{"formula": "MnGa2Se4", "sg": "I-4", "case": "-1.2% biaxial strain in the (001) plane", "xc": "GGA-PBEsol", "lowest zone-center optical phonon frequency (negative if imaginary) [cm-1]": 69.65}
{"formula": "dimanganese nitride (Mn2N)", "sg": "P63/mmc, no. 194", "case": "at 2 GPa", "xc": "r²SCAN", "ΔV/V [%]": -0.576}
{"formula": "Ba2LaNbO6", "sg": "C2/m", "xc": "SG4", "calculated E_gap [eV]": 3.11}
{"formula": "chalcopyrite ZnGeSb2", "sg": "I-42d", "xc": "PET-OMAD-S (machine-learned potential)", "bulk modulus B [GPa]": 49}
{"formula": "Lu3Zr", "sg": "Pm-3m, no. 221", "xc": "HSE", "lowest zone-center optical phonon frequency (negative if imaginary) [cm-1]": 74.76}
{"formula": "ZrTi3N2", "sg": "Amm2, no. 38", "xc": "HSE", "average volume per atom [Å3/atom]": 13.0}
{"formula": "cubic perovskite BaMoO3", "sg": "Pm-3m", "case": "-3% uniaxial strain along [111], other dimensions held", "xc": "HSE", "calculated E_gap [eV]": 0.00}
{"formula": "InAl3P3As", "sg": "Pmm2, no. 25", "case": "at 4.5 GPa", "xc": "r²SCAN", "maximum distance from P to its first-shell neighbors [Å]": 2.493, "ΔV/V [%]": -4.876}
{"formula": "Zn4Mg2Se4TeS", "sg": "Cm", "xc": "r²SCAN", "average volume per atom [Å3/atom]": 24.3}
{"formula": "ZrAuCd4", "sg": "P6/mmm, no. 191", "case": "on the lattice of ZrAuZn4", "xc": "r²SCAN", "average nearest-neighbour interatomic distance [Å]": 2.619, "mean bond length between the Cd site and its 3 nearest neighbours [Å]": 2.479}
{"formula": "Sr3PbO4", "sg": "Amm2", "case": "+3% biaxial strain in the (100) plane", "xc": "GGA-PBEsol", "average volume per atom [Å3/atom]": 17.8}
{"formula": "Cu3Ni2", "sg": "C2/m, no. 12", "xc": "GGA-PBEsol", "average volume per atom [Å3/atom]": 10.9}
{"formula": "Cs2ZnF5", "sg": "P4/mmm, no. 123", "case": "+2% biaxial strain in the (001) plane", "xc": "r2SCAN+SOC", "E_strain [meV per atom]": 1.620, "average of the two in-plane principal stresses (tension taken as positive) [GPa]": 0.592}
{"formula": "Cu2InAlO4", "sg": "P2/m", "xc": "r²SCAN", "E_form [eV per atom]": -1.78}
{"formula": "PbCd3Se3S", "sg": "Cm", "xc": "GGA-PBEsol", "mean high-frequency relative permittivity": 7.344, "n_avg (long-wavelength limit, mean over directions)": 2.710}
{"formula": "BaPdZn2Sn", "sg": "Imm2, no. 44", "case": "at 2 GPa", "xc": "PET-MAD-S 1.6 (machine-learned potential)", "remark": "without LO-TO splitting", "highest optical phonon frequency at Γ [cm-1]": 183}